Calculated properties

DFT (r2SCAN) predicts that a (1 1 0)-oriented surface of tetragonal FeCo2Al3 (space group P4/mmm, no. 123) (d_slab = 8.0 Å) (remark: doubtful) has an electron work function of 4.67 eV.
DFT (PBEsol) gives neutral antisite Al on the Ti sublattice (next to 2 Al and 10 Ti) in cubic Ti7Al (space group Fm-3m, no. 225) (calculated in a cell of 32 atoms) a density of states N(E) averaged over approximately E_F ± 0.4 eV of 1.417 states/eV per atom.
DFT (PBEsol) predicts that rhombohedral Rh2Co3 (space group R-3m, no. 166) has a magnetic moment per atom of 1.20 μ_B/atom.
DFT (LDA) gives a (10-10)-oriented surface of NiAs-type MgSe (d_slab = 10.0 Å) an ionisation energy of 6.28 eV.
r2SCAN+rVV10 predicts that monoclinic Nb2Mo16C9 (space group C2/m, no. 12) (near configuration) has a density of states N(E) averaged over approximately E_F ± 0.4 eV of 0.571 states/eV per atom and a binding energy E_b of the defect pair (negative for attraction) of 0.066 eV.
DFT (r2SCAN) gives CuHg2InS4 (space group Pmn21) a unit-cell edge length a of 8.021 Å, a cell parameter along the b axis of 7.059 Å and a c of 6.650 Å.
DFT (r2SCAN) gives a Se dopant on a Cl site in hexagonal FrCdCl3 (space group P63/mmc, no. 194) (substitution level 1/18) a unit-cell edge length a of 7.500 Å, a c of 6.525 Å, a mean dopant-site bond length (CN = 2) of 2.715 Å and a change in cell volume per atom of 1.078 %.
r2SCAN+rVV10 predicts that a neutral Se vacancy (next to 3 Ca, 2 Mn and 1 Sn) in monoclinic Ca2MnSnSe4 (space group P2/m, no. 10) (32-atom simulation cell, with respect to the elemental phases) (remark: doubtful: it includes the strain energy of another functional's geometry) has a formation energy E_f of 4.05 eV.
DFT (PBEsol) predicts that orthorhombic Ba6Au3AsP2 (space group Immm, no. 71) has a polycrystalline shear modulus in the Voigt-Reuss-Hill approximation of 24.66 GPa, a Hill Young's modulus E_H of 62.09 GPa, an excess enthalpy over a mechanical mixture of Fm-3m Ba2AuP and Fm-3m Ba2AuAs of -0.395 meV/atom, a ν (Hill average) of 0.259, a longitudinal acoustic velocity (polycrystalline average) of 3.216 km/s and a S-wave velocity of the polycrystalline material of 1.833 km/s.
DFT (PBEsol) predicts that a (1 1 0)-oriented surface of tetragonal WRh (space group P4/mmm, no. 123) (d_slab = 11.6 Å) has a density of states N(E) averaged over approximately E_F ± 0.2 eV of 0.798 states/eV per atom.
hybrid DFT (HSE06) gives the (100) surface of RuAl8 (space group I4/mmm) (12.6 Å film) a theoretical electronic band gap of 0.00 eV.
BEEF-vdW gives the (110) surface of VRuIrGa (space group F-43m) (6.4 Å film) a density of states N(E) averaged over approximately E_F ± 0.2 eV of 0.628 states/eV per atom and a max. atomic spin moment m_s of 0.000 μB.